First-principles data

According to HSE, FrCr3S5 (C2/m, #12) has a calculated min. direct gap of 2.10 eV and a calculated band gap in the presence of spin-orbit coupling of 1.99 eV.
At the r2SCAN+rVV10 level, CaLa2I6 (C2/m, #12) shows a calculated min. direct gap of 0.43 eV and a calculated band gap in the presence of spin-orbit coupling of 0.43 eV.
At the r²SCAN level, PbCd2HfO6 (R3) shows a calculated min. direct gap of 1.81 eV and a calculated band gap in the presence of spin-orbit coupling of 1.81 eV.
At the HSE level, RbKMg2Sb2 (P4mm, #99) shows a calculated min. direct gap of 1.80 eV, a calculated band gap in the presence of spin-orbit coupling of 1.54 eV and a calculated lowest direct bandgap including spin-orbit interaction of 1.59 eV.
According to r2SCAN+rVV10, Sn2SeS (Pmn21, #31) has a calculated min. direct gap of 1.20 eV and a calculated band gap in the presence of spin-orbit coupling of 0.83 eV.
At the HSE level, RbKCa2Sb2 (P4mm, #99) shows a calculated min. direct gap of 2.32 eV, a calculated band gap in the presence of spin-orbit coupling of 2.14 eV and a calculated lowest direct bandgap including spin-orbit interaction of 2.23 eV.
At the HSE level, FeCrO2Cl2 (Pmm2, #25) shows a calculated min. direct gap of 2.74 eV.
At the HSE level, Sr2AgAuO4 (C2/m) shows a calculated min. direct gap of 2.88 eV, a calculated band gap in the presence of spin-orbit coupling of 2.63 eV and a calculated lowest direct bandgap including spin-orbit interaction of 2.94 eV.
At the HSE level, NaBaZrF7 (Pnma, #62) shows a calculated min. direct gap of 8.61 eV and a calculated band gap in the presence of spin-orbit coupling of 8.55 eV.
At the HSE level, GaV3O9 (C2/c, #15) shows a calculated min. direct gap of 4.00 eV and a calculated band gap in the presence of spin-orbit coupling of 3.95 eV.
At the HSE level, GaPOS3 (P1) shows a calculated min. direct gap of 4.21 eV and a calculated band gap in the presence of spin-orbit coupling of 4.12 eV.
According to HSE, C12H8N2O4Se (C2/c, #15) has a calculated min. direct gap of 2.43 eV and a calculated band gap in the presence of spin-orbit coupling of 2.43 eV.
According to HSE, Rb3Li2TiF9 (P-3m1, #164) has a calculated min. direct gap of 5.56 eV and a calculated band gap in the presence of spin-orbit coupling of 5.55 eV.
At the HSE level, SrRuO4Cl (P-1) shows a calculated min. direct gap of 1.64 eV.
According to HSE, Na3PmBi2Te6 (C2/m, #12) (remark: 4f levels left out) has a calculated min. direct gap of 2.44 eV.
According to r²SCAN, NdMnAsO (P4/nmm, #129) (remark: 4f levels left out) has a calculated min. direct gap of 1.24 eV.